Calculated properties

- monoclinic Y4N2S2Se in C2/m: PET-MAD-S 1.6+D3(BJ) (machine-learned potential) energy of formation -2.26 eV/atom
- tetragonal MoZr2Ge2 in P4/mbm: SevenNet-0 (machine-learned potential) energy of formation -0.71 eV/atom
- MgGaAlO4 in Imma: SevenNet-0 (machine-learned potential) energy of formation -2.59 eV/atom
- monoclinic Ni5RhTi6 in C2/m: PBEsol energy of formation -0.45 eV/atom
- orthorhombic Pb4CaS5 in Immm: r2SCAN energy of formation -1.02 eV/atom
- cubic Ta4Li3CsS12 in Im-3: PBEsol energy of formation -1.01 eV/atom
- orthorhombic MoW3C4 in Imm2: r2SCAN energy of formation -0.23 eV/atom
- ScAgZn4 in P63mc: PET-OMat-S (machine-learned potential) energy of formation -0.20 eV/atom
- tetragonal PdPt5 in P4/mmm: LDA (remark: doubtful: it includes the strain energy of another functional's geometry) energy of formation 0.01 eV/atom
- tetragonal AgZrHf in P4/mmm: MS-B86bl (remark: doubtful: it includes the strain energy of another functional's geometry) energy of formation -0.16 eV/atom
- W3Ni2N in P4132: r2SCAN energy of formation -0.19 eV/atom
- tetragonal Ag2Au4La in I4/mmm: HSE06 energy of formation -0.44 eV/atom
- orthorhombic Au5Ta in Amm2: PET-OMAD-S (machine-learned potential) energy of formation -0.02 eV/atom
- tetragonal Al4Ni2CoFeIr4Zr4 in I-42m: PET-OMat-S (machine-learned potential) energy of formation -0.73 eV/atom
- orthorhombic InBa2 in Pnma: vdW-DF-cx (remark: doubtful: it includes the strain energy of another functional's geometry) energy of formation -0.42 eV/atom
- HfMoSn3Se10 in Cm, sheet, 1 layer: vdW-DF-cx (remark: doubtful: it includes the strain energy of another functional's geometry) energy of formation -0.45 eV/atom
- rhombohedral ZnCuPdCa in R3m: r²SCAN+D3(BJ) energy of formation -0.38 eV/atom
- rhombohedral Y2GeCl2 in R-3m, two-dimensional crystal, 1 layer: vdW-DF2 energy of formation -1.80 eV/atom
- orthorhombic Cu3Ca2O5 in Cmmm: MS-PBEl (remark: doubtful: it includes the strain energy of another functional's geometry) energy of formation -1.46 eV/atom
- SrMg2Bi2 in C2/m: PBEsol energy of formation -0.55 eV/atom
- rhombohedral SrBaNCl in R3m: PBEsol energy of formation -1.48 eV/atom
- Lu2Rh5B4 in Fmmm: r2SCAN energy of formation -0.76 eV/atom
- rhombohedral NbZr2HfN4 in R-3m: HSE06 (remark: doubtful: it includes the strain energy of another functional's geometry) energy of formation -1.63 eV/atom
- cubic Zn4Se5O3 in P-43m: WC (remark: doubtful: it includes the strain energy of another functional's geometry) energy of formation 0.11 eV/atom
- tetragonal Ag2Y3La in P4/mmm: vdW-DF3-opt1 (remark: doubtful: it includes the strain energy of another functional's geometry) energy of formation -0.22 eV/atom
- monoclinic MoHfTi2C4 in C2/m: OFR2 (remark: doubtful: it includes the strain energy of another functional's geometry) energy of formation -0.82 eV/atom
- monoclinic Ir10Ta3Hf3 in P2/m: SevenNet-0 (machine-learned potential) energy of formation -0.78 eV/atom
- rhombohedral SnPb4S4Te in R3m: rSCAN (remark: doubtful: it includes the strain energy of another functional's geometry) energy of formation -0.59 eV/atom
- orthorhombic AlNi2 in Pnma: r²SCAN+rVV10 (remark: doubtful: it includes the strain energy of another functional's geometry) energy of formation -0.51 eV/atom
- monoclinic SnPdSe4 in P2/m: HSE06+D3(BJ) (remark: doubtful: it includes the strain energy of another functional's geometry) energy of formation -0.37 eV/atom
- orthorhombic GaInPAs in Pmm2: LAK (remark: doubtful: it includes the strain energy of another functional's geometry) energy of formation -0.45 eV/atom
- orthorhombic Zn5Pd in Cmmm: PBEsol energy of formation -0.23 eV/atom